Simulation summary

Formula & Space group & System & Functional & Surface energy γ [J/m^2] \\
\hline
Ni$_{2}$AlSi$_{3}$(01$\bar{1}$3) surface & No. 164 & spin-restricted & r2SCAN & 1.45 \\
rhombohedral BiFeO3 & R3c & (10-14) surface & r2SCAN & 0.97 \\